Crystal	System	Functional	Remark	Energy of the transition state relative to the gas-phase reactant [eV]
the reaction HCOOH* → HCO* + OH* on Mo(110) precovered with 7.1 CO per nm²	1.12 nm² cell	rev-vdW-DF2	this method missed its lab check on clean surfaces' barriers; any barrier to entering the layer is left out	-0.98